First-principles data

* Sn_Si defect at a site 2.1 Å beneath the Ru/Si-terminated (110) surface of CsCl-structured RuSi: r²SCAN+rVV10 on rescaled rev-vdW-DF2 geometries (remark: the same calculation in rev-vdW-DF2 missed its lab check on pure metals) Sn-for-Si substitution energy vs. α-Sn(s) and Si(s) 2.32 eV, solute segregation energy (zero at the corresponding site 4.2 Å deep, negative where this site is more stable) 0.01 eV
* reaction Si2* → 2 Si* on Ni/Si-terminated NiSi(111): rev-vdW-DF2 (remark: this method missed its lab check; an adsorbate's atoms are at most weakly bonded to each other; the barrier may be far too high, as the path may not begin at the reactant's lowest pose) E$_{TS}$ − E$_{IS}$, with the adsorbed reactant as initial state 0.68 eV
* gas-phase dissociation InCp → In + Cp: ωB97M-V//ωB97X-D3(BJ) (remark: not checked against measurements) ΔE$_{diss}$(0 K) 3.16 eV
* vdW bilayer of In$_{2}$S$_{3}$ with α-In$_{2}$Se$_{3}$-type layers stacked AcBbA BcCaB and their four-coordinate sides in contact, stacking sequence read from the bottom up, capital letters denote anions: rev-vdW-DF2 (remark: not checked against measurements; a layer's own planes slip at some shifts, so it may keep its form only by symmetry) Δφ (electrostatic potential in vacuum, above minus below) 10.7 mV, interlayer shear frequency ω$_{S}$ in the rigid-layer model 14.4 cm^-1, layer-breathing mode (LBM) frequency for rigid layers 24.8 cm^-1, difference in mean electrostatic potential at the atomic sites (upper layer minus lower) 10.0 mV